r²SCAN gives an In atom (bonded to 5 O; 2.82 Å from the defect) at interstitial H (charge -1; as a hydroxyl; nearest metals In at 2.5 Å, In at 2.5 Å, In at 2.6 Å, In at 2.8 Å and In at 2.8 Å) in In2O3 with an amorphous structure (remark: not checked against measurements; a learned potential made the glass; it may ionize in a larger cell; metals trap two of the electrons, and in HSE06 such forms are almost never as stable as charge +1; includes a lasting rearrangement of the glass; without the cell's charged background, about 0.2 eV higher per unit of positive charge; with the core hole its sign may differ) an initial-state In 1s binding-energy shift (relative to its element's mean in the defect-free film) of -0.02 eV and an initial-state In 1s binding-energy shift (relative to the same atom without the defect) of 0.19 eV.
r²SCAN gives an In atom (bonded to 6 O; 2.64 Å from the defect) at interstitial H (charge -1; as a hydroxyl; nearest metals In at 2.6 Å, In at 2.6 Å, Zn at 2.7 Å, Zn at 2.8 Å and Zn at 3.0 Å) in a-In–Ga–Zn–O with cation ratio In:Ga:Zn = 2:1:2 (remark: not checked against measurements; a learned potential made the glass; it may ionize in a larger cell; metals trap two of the electrons, and in HSE06 such forms are almost never as stable as charge +1; includes a lasting rearrangement of the glass; without the cell's charged background, about 0.2 eV higher per unit of positive charge; with the core hole its sign may differ) an initial-state In 1s binding-energy shift (relative to its element's mean in the defect-free film) of -0.27 eV and an initial-state In 1s binding-energy shift (relative to the same atom without the defect) of 0.24 eV.
r²SCAN predicts that an In atom (bonded to 5 O; 3.43 Å from the defect) at an O vacancy holding two H (charge +2; as one H on metal and a hydroxyl; the missing O was bonded to 2 In and 2 Zn; nearest metals Zn at 1.7 Å, Zn at 1.9 Å, In at 2.9 Å, In at 3.4 Å and Ga at 3.5 Å) in melt-quenched amorphous InGaZnO4 (quench rate 270 K/ps) (remark: not checked against measurements; a learned potential made the glass; includes a lasting rearrangement of the glass; without the cell's charged background, about 0.2 eV higher per unit of positive charge; with the core hole its sign may differ) has an initial-state In 1s binding-energy shift (relative to its element's mean in the defect-free film) of -0.34 eV and an initial-state In 1s binding-energy shift (relative to the same atom without the defect) of -0.36 eV.
r²SCAN predicts that an In atom (bonded to 6 O; 3.34 Å from the defect) at interstitial H (charge +1; as a hydroxyl; nearest metals Zn at 2.5 Å, Zn at 2.6 Å, Ga at 2.7 Å, In at 2.7 Å and In at 2.9 Å) in a-In–Ga–Zn–O with cation ratio In:Ga:Zn = 2:2:1 (remark: not checked against measurements; a learned potential made the glass; without the cell's charged background, about 0.2 eV higher per unit of positive charge; with the core hole its sign may differ) has an initial-state In 1s binding-energy shift (relative to its element's mean in the defect-free film) of -0.32 eV and an initial-state In 1s binding-energy shift (relative to the same atom without the defect) of 0.24 eV.
r²SCAN predicts that an In atom (bonded to 5 O; 3.34 Å from the defect) at an O vacancy holding one H (charge +1; as H on metal; the missing O was bonded to 2 In and 1 Ga; nearest metals Ga at 1.7 Å, In at 2.1 Å, In at 3.3 Å, In at 3.5 Å and Ga at 3.6 Å) in a-In–Ga–Zn–O with cation ratio In:Ga:Zn = 2:3:1 (remark: not checked against measurements; a learned potential made the glass; without the cell's charged background, about 0.2 eV higher per unit of positive charge; with the core hole its sign may differ) has an initial-state In 1s binding-energy shift (relative to its element's mean in the defect-free film) of 0.23 eV and an initial-state In 1s binding-energy shift (relative to the same atom without the defect) of 0.07 eV.
r²SCAN predicts that an In atom (bonded to 6 O; 3.93 Å from the defect) at an O vacancy (charge 0; the missing O was bonded to 4 In; nearest metals In at 1.6 Å, In at 2.0 Å, In at 2.2 Å, In at 2.6 Å and Ga at 3.7 Å) in amorphous In-Ga-Zn oxide (In:Ga:Zn = 4:1:1) (remark: not checked against measurements; a learned potential made the glass; it may ionize in a larger cell; with the core hole its sign may differ) has an initial-state In 1s binding-energy shift (relative to its element's mean in the defect-free film) of -0.25 eV and an initial-state In 1s binding-energy shift (relative to the same atom without the defect) of 0.00 eV.
r²SCAN predicts that an In atom (with a share of the trapped electrons; neighbours O at 2.16, 2.21, 2.33, 2.34 and 2.46 Å; nearest metal In at 2.84 Å; 3.48 Å from the defect) at interstitial H (charge -1; as a hydroxyl; nearest metals Zn at 2.5 Å, Zn at 2.6 Å, Zn at 2.6 Å, In at 2.9 Å and In at 2.9 Å) in a-In–Ga–Zn–O with cation ratio In:Ga:Zn = 5:1:3 (remark: not checked against measurements; a learned potential made the glass; metals trap two of the electrons, and in HSE06 such forms are almost never as stable as charge +1; includes a lasting rearrangement of the glass; without the cell's charged background, about 0.2 eV higher per unit of positive charge; with the core hole its sign may differ) has an initial-state In 1s binding-energy shift (relative to its element's mean in the defect-free film) of 0.47 eV and an initial-state In 1s binding-energy shift (relative to the same atom without the defect) of 0.10 eV.
r²SCAN gives an In atom (neighbours O at 2.04, 2.10, 2.17 and 2.33 Å; H at 1.80 and 2.35 Å; nearest metal Zn at 2.98 Å; 1.8 Å from the defect) at an O vacancy holding two H (charge 0; as two H on metals; the missing O was bonded to 3 In; nearest metals In at 2.0 Å, In at 2.3 Å, In at 2.8 Å, Zn at 3.5 Å and Zn at 3.6 Å) in amorphous indium-zinc oxide (1:5 In:Zn) (remark: not checked against measurements; a learned potential made the glass; with the core hole its sign may differ) an initial-state In 1s binding-energy shift (relative to its element's mean in the defect-free film) of 0.18 eV and an initial-state In 1s binding-energy shift (relative to the same atom without the defect) of 0.13 eV.
r²SCAN gives an In atom (bonded to 5 O; 3.97 Å from the defect) at an O vacancy (charge +2; the missing O was bonded to 3 In and 1 Ga; nearest metals Ga at 2.1 Å, In at 2.2 Å, In at 2.6 Å, In at 2.6 Å and Ga at 3.3 Å) in amorphous indium-gallium oxide (2:1 In:Ga) (remark: not checked against measurements; a learned potential made the glass; without the cell's charged background, about 0.2 eV higher per unit of positive charge; with the core hole its sign may differ) an initial-state In 1s binding-energy shift (relative to its element's mean in the defect-free film) of 0.23 eV and an initial-state In 1s binding-energy shift (relative to the same atom without the defect) of -0.05 eV.
r²SCAN gives an In atom (bonded to 5 O and 1 H; to 6 O without the defect; 1.94 Å from the defect) at an O vacancy holding one H (charge -1; as H on metal; the missing O was bonded to 1 In and 2 Ga; nearest metals Ga at 1.8 Å, In at 2.0 Å, Ga at 2.7 Å, Ga at 3.0 Å and Ga at 3.5 Å) in amorphous In-Ga oxide (In:Ga = 3:1) (remark: not checked against measurements; a learned potential made the glass; it may ionize in a larger cell; metals trap two of the electrons, and in HSE06 such forms are almost never as stable as charge +1; without the cell's charged background, about 0.2 eV higher per unit of positive charge; with the core hole its sign may differ) an initial-state In 1s binding-energy shift (relative to its element's mean in the defect-free film) of 0.19 eV and an initial-state In 1s binding-energy shift (relative to the same atom without the defect) of -0.01 eV.
r²SCAN gives an In atom (bonded to 6 O; 3.89 Å from the defect) at an O vacancy (charge +2; the missing O was bonded to 1 In, 1 Ga and 2 Zn; nearest metals Zn at 1.9 Å, In at 2.4 Å, Zn at 2.8 Å, Ga at 2.8 Å and Ga at 3.6 Å) in a-In–Ga–Zn–O with cation ratio In:Ga:Zn = 2:1:1 (remark: not checked against measurements; a learned potential made the glass; includes a lasting rearrangement of the glass; without the cell's charged background, about 0.2 eV higher per unit of positive charge; with the core hole its sign may differ) an initial-state In 1s binding-energy shift (relative to its element's mean in the defect-free film) of 0.36 eV and an initial-state In 1s binding-energy shift (relative to the same atom without the defect) of 0.48 eV.
r²SCAN predicts that an In atom (bonded to 6 O; 3.36 Å from the defect) at an O vacancy holding two H (charge +2; as one H on metal and a hydroxyl; the missing O was bonded to 2 In and 1 Zn; nearest metals Zn at 1.9 Å, In at 2.0 Å, In at 2.3 Å, In at 3.2 Å and In at 3.4 Å) in amorphous indium-zinc oxide (1:1 In:Zn) (remark: not checked against measurements; a learned potential made the glass; without the cell's charged background, about 0.2 eV higher per unit of positive charge; with the core hole its sign may differ) has an initial-state In 1s binding-energy shift (relative to its element's mean in the defect-free film) of -0.06 eV and an initial-state In 1s binding-energy shift (relative to the same atom without the defect) of -0.19 eV.
r²SCAN gives an In atom (bonded to 5 O; to 6 O without the defect; 3.32 Å from the defect) at interstitial H (charge -1; as H on metal; nearest metals In at 1.8 Å, Zn at 2.2 Å, Zn at 2.5 Å, Zn at 3.2 Å and In at 3.3 Å) in a-In–Ga–Zn–O with cation ratio In:Ga:Zn = 5:1:6 (remark: not checked against measurements; a learned potential made the glass; usually not the lowest form at this charge; without the cell's charged background, about 0.2 eV higher per unit of positive charge; with the core hole its sign may differ) an initial-state In 1s binding-energy shift (relative to its element's mean in the defect-free film) of 0.24 eV and an initial-state In 1s binding-energy shift (relative to the same atom without the defect) of 0.15 eV.
r²SCAN gives an In atom (bonded to 4 O; to 5 O without the defect; 2.71 Å from the defect) at an O vacancy holding one H (charge +1; as H on metal; the missing O was bonded to 2 In, 1 Ga and 1 Zn; nearest metals Ga at 1.9 Å, Zn at 2.5 Å, In at 2.7 Å, In at 3.1 Å and In at 3.6 Å) in a-In–Ga–Zn–O with cation ratio In:Ga:Zn = 3:2:1 (remark: not checked against measurements; a learned potential made the glass; without the cell's charged background, about 0.2 eV higher per unit of positive charge; with the core hole its sign may differ) an initial-state In 1s binding-energy shift (relative to its element's mean in the defect-free film) of 0.58 eV and an initial-state In 1s binding-energy shift (relative to the same atom without the defect) of 0.23 eV.
r²SCAN gives an In atom (bonded to 5 O; to 6 O without the defect; 2.66 Å from the defect) at an O vacancy holding two H (charge +2; as one H on metal and a hydroxyl; the missing O was bonded to 3 In and 1 Zn; nearest metals Zn at 2.1 Å, In at 2.1 Å, In at 2.2 Å, In at 2.7 Å and Zn at 2.8 Å) in amorphous In-Zn oxide (In:Zn = 1:3) (remark: not checked against measurements; a learned potential made the glass; without the cell's charged background, about 0.2 eV higher per unit of positive charge; with the core hole its sign may differ) an initial-state In 1s binding-energy shift (relative to its element's mean in the defect-free film) of 0.10 eV and an initial-state In 1s binding-energy shift (relative to the same atom without the defect) of 0.04 eV.
r²SCAN predicts that an In atom (bonded to 5 O; to 6 O without the defect; 2.77 Å from the defect) at an O vacancy holding two H (charge +2; as one H on metal and a hydroxyl; the missing O was bonded to 4 In and 1 Zn; nearest metals Zn at 2.0 Å, In at 2.3 Å, In at 2.6 Å, In at 2.7 Å and In at 2.8 Å) in amorphous indium-zinc oxide (5:1 In:Zn) (remark: not checked against measurements; a learned potential made the glass; without the cell's charged background, about 0.2 eV higher per unit of positive charge; with the core hole its sign may differ) has an initial-state In 1s binding-energy shift (relative to its element's mean in the defect-free film) of 0.48 eV and an initial-state In 1s binding-energy shift (relative to the same atom without the defect) of 0.21 eV.
r²SCAN gives an In atom (bonded to 5 O; 3.73 Å from the defect) at interstitial H (charge -1; as a hydroxyl; nearest metals In at 2.6 Å, In at 2.7 Å, In at 2.8 Å, In at 2.8 Å and Zn at 3.1 Å) in a-In–Ga–Zn–O with cation ratio In:Ga:Zn = 4:2:3 (remark: not checked against measurements; a learned potential made the glass; it may ionize in a larger cell; metals trap two of the electrons, and in HSE06 such forms are almost never as stable as charge +1; includes a lasting rearrangement of the glass; without the cell's charged background, about 0.2 eV higher per unit of positive charge; with the core hole its sign may differ) an initial-state In 1s binding-energy shift (relative to its element's mean in the defect-free film) of 0.13 eV and an initial-state In 1s binding-energy shift (relative to the same atom without the defect) of -0.04 eV.
r²SCAN gives an In atom (bonded to 6 O; 3.86 Å from the defect) at an O vacancy (charge 0; the missing O was bonded to 3 In; nearest metals In at 1.5 Å, In at 1.9 Å, In at 2.6 Å, In at 3.0 Å and In at 3.5 Å) in a-In–Ga–Zn–O with cation ratio In:Ga:Zn = 10:1:1 (remark: not checked against measurements; a learned potential made the glass; with the core hole its sign may differ) an initial-state In 1s binding-energy shift (relative to its element's mean in the defect-free film) of -0.22 eV and an initial-state In 1s binding-energy shift (relative to the same atom without the defect) of 0.15 eV.
r²SCAN gives an In atom (bonded to 5 O; to 6 O without the defect; 2.29 Å from the defect) at an O vacancy (charge +2; the missing O was bonded to 4 In; nearest metals In at 2.0 Å, In at 2.3 Å, In at 2.4 Å, In at 2.4 Å and Ga at 3.3 Å) in a-In–Ga–Zn–O with cation ratio In:Ga:Zn = 3:1:2 (remark: not checked against measurements; a learned potential made the glass; includes a lasting rearrangement of the glass; without the cell's charged background, about 0.2 eV higher per unit of positive charge; with the core hole its sign may differ) an initial-state In 1s binding-energy shift (relative to its element's mean in the defect-free film) of 0.18 eV and an initial-state In 1s binding-energy shift (relative to the same atom without the defect) of -0.15 eV.
r²SCAN gives an In atom (bonded to 6 O; to 5 O without the defect; 2.77 Å from the defect) at interstitial H (charge -1; as a hydroxyl; nearest metals In at 2.7 Å, In at 2.8 Å, In at 2.9 Å, Ga at 2.9 Å and Zn at 3.1 Å) in amorphous In-Ga-Zn oxide (In:Ga:Zn = 3:1:1) (remark: not checked against measurements; a learned potential made the glass; it may ionize in a larger cell; metals trap two of the electrons, and in HSE06 such forms are almost never as stable as charge +1; includes a lasting rearrangement of the glass; without the cell's charged background, about 0.2 eV higher per unit of positive charge; with the core hole its sign may differ) an initial-state In 1s binding-energy shift (relative to its element's mean in the defect-free film) of -0.07 eV and an initial-state In 1s binding-energy shift (relative to the same atom without the defect) of 0.27 eV.
r²SCAN gives an In atom (bonded to 5 O; 2.71 Å from the defect) at interstitial H (charge -1; as a hydroxyl; nearest metals Ga at 2.3 Å, In at 2.5 Å, In at 2.7 Å, In at 2.7 Å and In at 2.9 Å) in amorphous indium-gallium oxide (1:1 In:Ga) (remark: not checked against measurements; a learned potential made the glass; metals trap two of the electrons, and in HSE06 such forms are almost never as stable as charge +1; without the cell's charged background, about 0.2 eV higher per unit of positive charge; with the core hole its sign may differ) an initial-state In 1s binding-energy shift (relative to its element's mean in the defect-free film) of 0.30 eV and an initial-state In 1s binding-energy shift (relative to the same atom without the defect) of 0.21 eV.
r²SCAN predicts that an In atom (with a share of the trapped electrons; neighbours O at 2.11, 2.15, 2.42 and 2.63 Å; nearest metal Zn at 2.56 Å; 1.63 Å from the defect) at an O vacancy (charge 0; the missing O was bonded to 1 In and 3 Zn; nearest metals In at 1.6 Å, Zn at 1.8 Å, Zn at 2.3 Å, Zn at 2.4 Å and Ga at 3.6 Å) in a-In–Ga–Zn–O with cation ratio In:Ga:Zn = 1:1:2 (remark: not checked against measurements; a learned potential made the glass; with the core hole its sign may differ) has an initial-state In 1s binding-energy shift (relative to its element's mean in the defect-free film) of 0.42 eV and an initial-state In 1s binding-energy shift (relative to the same atom without the defect) of 0.42 eV.
r²SCAN gives an In atom (with a share of the trapped electrons; neighbours O at 2.11, 2.19, 2.34 and 2.43 Å; H at 2.22 Å; nearest metal Ga at 2.60 Å; 2.13 Å from the defect) at an O vacancy holding one H (charge -1; as H on metal; the missing O was bonded to 1 In, 1 Ga and 1 Zn; nearest metals Ga at 1.7 Å, In at 2.1 Å, Zn at 2.5 Å, Ga at 2.9 Å and Ga at 3.1 Å) in a-In–Ga–Zn–O with cation ratio In:Ga:Zn = 1:2:1 (remark: not checked against measurements; a learned potential made the glass; it may ionize in a larger cell; metals trap two of the electrons, and in HSE06 such forms are almost never as stable as charge +1; without the cell's charged background, about 0.2 eV higher per unit of positive charge; with the core hole its sign may differ) an initial-state In 1s binding-energy shift (relative to its element's mean in the defect-free film) of -0.01 eV and an initial-state In 1s binding-energy shift (relative to the same atom without the defect) of 0.02 eV.
r²SCAN gives an In atom (bonded to 5 O; 3.84 Å from the defect) at an O vacancy (charge +2; the missing O was bonded to 3 In; nearest metals In at 2.2 Å, In at 2.2 Å, In at 2.8 Å, In at 3.3 Å and In at 3.6 Å) in amorphous indium-zinc oxide (2:1 In:Zn) (remark: not checked against measurements; a learned potential made the glass; includes a lasting rearrangement of the glass; without the cell's charged background, about 0.2 eV higher per unit of positive charge; with the core hole its sign may differ) an initial-state In 1s binding-energy shift (relative to its element's mean in the defect-free film) of 0.30 eV and an initial-state In 1s binding-energy shift (relative to the same atom without the defect) of 0.28 eV.
r²SCAN predicts that an In atom (bonded to 6 O; 3.65 Å from the defect) at interstitial H (charge -1; as H on metal; nearest metals Ga at 1.6 Å, Ga at 2.0 Å, Zn at 2.6 Å, Zn at 3.1 Å and In at 3.3 Å) in a-In–Ga–Zn–O with cation ratio In:Ga:Zn = 2:1:3 (remark: not checked against measurements; a learned potential made the glass; usually not the lowest form at this charge; without the cell's charged background, about 0.2 eV higher per unit of positive charge; with the core hole its sign may differ) has an initial-state In 1s binding-energy shift (relative to its element's mean in the defect-free film) of 0.21 eV and an initial-state In 1s binding-energy shift (relative to the same atom without the defect) of -0.07 eV.